molybdenum vanadium carbide (MoVC) (No. 122) (with the lattice vectors of TiVC) was studied in r2SCAN, where its DOS near E_F (about ±0.4 eV) equals 0.711 states/eV per atom. LaInGaAl2 (Cmcm) was studied in LDA, where its DOS near E_F (about ±0.4 eV) equals 0.436 states/eV per atom and its enthalpy of mixing ΔH_mix from the I4/mmm end members LaGa₂Al₂ and LaIn₂Al₂ equals 6.304 meV atom⁻¹. intermetallic Sr₂MgAlIn₂ (No. 8) was studied in BEEF-vdW, where its DOS near E_F (about ±0.4 eV) equals 0.454 states/eV per atom. intermetallic PtPd₂Cd (No. 65) was studied in SOGGA, where its DOS near E_F (about ±0.4 eV) equals 0.834 states/eV per atom. Within N12, hafnium titanium vanadium nitride (HfTi₄VN₆) (No. 156) is found to have a DOS near E_F (about ±0.4 eV) of 0.499 states/eV per atom. Within rev-vdW-DF2, Fe2As2O7 (C2/m) is found to have a DOS near E_F (about ±0.4 eV) of 0.499 states/eV per atom, a spin polarization near E_F of -97.26 % and a maximum local spin moment of 3.617 Bohr magnetons. Within PBEsol, titanium aluminum boride (TiAlB₄) (No. 191) (superlattice, 1/1 stacking) is found to have a DOS near E_F (about ±0.4 eV) of 0.236 states/eV per atom, a G_VRH of 161.3 GPa, a polycrystalline Young's modulus (Hill) of 389.6 GPa, a C11 of 622.0 GPa, a C12 of 82.93 GPa and a C13 of 53.95 GPa. Within LDA, Ag8TeF6 (R-3) is found to have a DOS near E_F (about ±0.4 eV) of 0.174 states/eV per atom. intermetallic Ti₂VBi (No. 123) was studied in r²SCAN+SOC, where its DOS near E_F (about ±0.4 eV) equals 0.877 states/eV per atom. Within LDA, Ca10MgCd (I4/mmm) is found to have a DOS near E_F (about ±0.4 eV) of 1.034 states/eV per atom, a frequency of the highest optical mode at Γ in the computed cell of 222.7 cm⁻¹ and an enthalpy of mixing ΔH_mix from the P4/mmm end members Ca₅Mg and Ca₅Cd of 1.508 meV atom⁻¹. Within PBEsol, intermetallic ZrZnAl₂ (No. 65) is found to have a DOS near E_F (about ±0.4 eV) of 0.266 states/eV per atom and a frequency of the highest optical mode at Γ in the computed cell of 349.4 cm⁻¹. Within r²SCAN+SOC, 312 MAX phase Ti₃C₂Ge ((0001) in-plane biaxial strain of +0.8%) is found to have a DOS near E_F (about ±0.4 eV) of 0.314 states/eV per atom, an E_strain of 2.001 meV atom⁻¹ and an average in-plane stress (tensile positive) of 3.282 GPa. intermetallic NdRh₂Pt₃ (No. 65) was studied in r²SCAN-L (remark: doubtful), where its DOS near E_F (about ±0.4 eV) equals 0.855 states/eV per atom. Within rSCAN, SnGe₂C (No. 25) is found to have a DOS near E_F (about ±0.4 eV) of 0.276 states/eV per atom. intermetallic Mo₄IrRh₃ (No. 139) was studied in HSE06, where its DOS near E_F (about ±0.4 eV) equals 0.423 states/eV per atom, its frequency of the highest optical mode at Γ in the computed cell equals 232.9 cm⁻¹ and its enthalpy of mixing ΔH_mix from the P4/mmm end members MoIr and MoRh equals -4.801 meV atom⁻¹. barium copper germanide (BaCuGe₃) (No. 107) was studied in PBEsol, where its DOS near E_F (about ±0.4 eV) equals 0.247 states/eV per atom and its frequency of the highest optical mode at Γ in the computed cell equals 206.2 cm⁻¹. Sn₃TiS₆Te₂ (No. 156) was studied in r²SCAN+D3(BJ)+SOC, where its DOS near E_F (about ±0.4 eV) equals 0.252 states/eV per atom. intermetallic HgCu (No. 166) was studied in PBEsol, where its DOS near E_F (about ±0.4 eV) equals 0.258 states/eV per atom and its frequency of the highest optical mode at Γ in the computed cell equals 147.0 cm⁻¹. intermetallic Hg₂IrCu₃ (No. 166) was studied in BEEF-vdW, where its DOS near E_F (about ±0.4 eV) equals 0.446 states/eV per atom. intermetallic Ta₃WNi₂ (No. 42) was studied in HSE06, where its DOS near E_F (about ±0.4 eV) equals 0.606 states/eV per atom, its frequency of the highest optical mode at Γ in the computed cell equals 365.9 cm⁻¹ and its enthalpy of mixing ΔH_mix from the I4/mcm end members W₂Ni and Ta₂Ni equals -18.70 meV atom⁻¹. Mg5CdIr4Ag2 (I4/mmm) was studied in rev-vdW-DF2, where its DOS near E_F (about ±0.4 eV) equals 0.386 states/eV per atom. Within HSE12, ZrPtSe2Te2 (C2/m) is found to have a DOS near E_F (about ±0.4 eV) of 0.132 states/eV per atom. γ′-Fe4N (Pm-3m) was studied in PBEsol, where its DOS near E_F (about ±0.4 eV) equals 1.160 states/eV per atom, its spin polarization near E_F equals -15.22 % and its maximum local spin moment equals 2.987 Bohr magnetons. In the lab, Fe4N (Pm-3m) shows an ordered moment of 2 μB (for Fe, face-centre site next to N, approximate). intermetallic HfZrMoNi (No. 99) was studied in PBEsol, where its DOS near E_F (about ±0.4 eV) equals 0.846 states/eV per atom.